DFT results

PBEsol on r²SCAN+rVV10 geometries predicts that an isolated slab with 2 metal-atom layers built from bulk ferroelectric Pca21 HfO₂ in the (111) orientation (polar axis ∥ c, adsorbate-free) (remark: not checked against measurements) has a bulk energy of the parent phase with respect to monoclinic P21/c bulk of 60.0 meV per cation and a ΔE_vac (P+ surface minus P− surface) of -0.76 eV.